DFT results

When Ag1 Bi1 Ca1 (P6₃mc) is calculated with r2SCAN+SOC (remark: The undoped crystal's own electrons and holes change the coefficient by 10 μV/K or more up to 10²⁰ per cm³ at 300 K, up to 10²⁰ at 600 K and up to 10²⁰ at 900 K, and the second set's often at heavier doping and lower temperature too. Those values, of which some even have their sign reversed, hang on the overlap, and on giving electrons and holes the same relaxation time. r2SCAN can close a real gap. HSE06 gives these bands no gap), the electrical conductivity per relaxation time σ/τ of the undoped material at 300 K is 12 ×10¹⁸ per Ω m s, the electrical conductivity per relaxation time σ/τ of the undoped material at 600 K is 15 ×10¹⁸ per Ω m s and the electrical conductivity per relaxation time σ/τ of the undoped material at 900 K is 18 ×10¹⁸ per Ω m s.